| crystal | system | theory | remark | result |
|---|---|---|---|---|
| reaction Ni(CO)4* → Ni(CO)3* + CO* on Ni-terminated δ-Ni2Si(100) (axes b < a < c) precovered with 7.6 H per nm² | cell cross-section 1.05 nm^2 | harmonic transition-state theory on r2SCAN+rVV10//rev-vdW-DF2 | the same calculation in rev-vdW-DF2 missed its lab check on clean surfaces' barriers; the layer rearranges into a higher form than its reference, and a lower one may exist; an adsorbed state may be short-lived; it may split as it lands; the barrier may be too high, as the path starts above the reactants' lowest state; may be too fast, as any rise to the separated fragments isn't counted | base-10 logarithm of the forward reaction rate constant in s⁻¹ at 200 °C 7.5; base-10 logarithm of the forward reaction rate constant in s⁻¹ at 300 °C 8.3; base-10 logarithm of the forward reaction rate constant in s⁻¹ at 400 °C 8.9 |
| gaseous PtCpMe3 | name: (cyclopentadienyl)trimethylplatinum | binary-encounter-Bethe (BEB) theory on G0W0 levels//ωB97X-D3(BJ) | not checked against measurements | peak total electron-impact ionisation cross-section 30.1 Å²; electron energy at which the ionization cross section peaks 70 eV |